First-principles data

formula	case	method	remark	result
Si dangling bond (backed by three O) with added H near the interface of SiO2 on Si(111)	at a depth of 4.8 Å in amorphous SiO$_2$ from interface 2	HISS	one site in one model; a lower structure may be missing; the same calculation in HSE06 missed its lab check	binding energy of H relative to a free H atom (positive if bound), charge state 0 before and after binding 4.34 eV; hydrogen binding energy referenced to the free atom for a Fermi level at the silicon valence band edge (positive when bound) 4.18 eV; binding energy relative to an isolated H atom with the Fermi level at Si midgap (positive = bound) 4.34 eV; binding energy relative to an isolated H atom with the Fermi level at the Si conduction band minimum (positive = bound) 4.34 eV
silicon substituting for gallium together with added hydrogen near the amorphous SiO$_2$/amorphous InGaZnO$_4$ interface	at a depth of 2.5 Å in amorphous InGaZnO$_4$ from interface 1	HSE06	one site in one model; not checked against measurements	binding energy of H relative to a free H atom (positive if bound), Fermi level at the VBM of amorphous InGaZnO$_4$ 5.15 eV; binding energy with respect to atomic H (positive = exothermic binding) at E$_F$ = E$_V$ + E$_g$/2 of amorphous InGaZnO$_4$ 3.84 eV; energy gain on capture of a free H atom (positive if bound), Fermi level at the a-InGaZnO$_4$ conduction band minimum 2.52 eV
iron substituting for gallium together with added hydrogen near the amorphous Al$_2$O$_3$/amorphous InGaZnO$_4$ interface	at a depth of 2.3 Å in amorphous InGaZnO$_4$ from interface 1	r2SCAN	one site in one model; not checked against measurements	binding energy of H relative to a free H atom (positive if bound), charge state +2 before and after binding 4.81 eV; binding energy of H relative to a free H atom (positive if bound), charge state +1 before and after binding 4.21 eV; binding energy of H relative to a free H atom (positive if bound), charge state 0 before and after binding 2.32 eV; binding energy of H relative to a free H atom (positive if bound), Fermi level at the VBM of amorphous InGaZnO$_4$ 4.81 eV; binding energy with respect to atomic H (positive = exothermic binding) at E$_F$ = E$_V$ + E$_g$/2 of amorphous InGaZnO$_4$ 4.21 eV; energy gain on capture of a free H atom (positive if bound), Fermi level at the a-InGaZnO$_4$ conduction band minimum 3.68 eV